When cubic ordered PtAl0.25Ga0.75 in Im-3m is calculated with rSCAN (remark: doubtful: it includes the strain energy of another functional's geometry), the mixing enthalpy with respect to Pm-3m PtAl and Pm-3m PtGa is 11.68 meV per atom.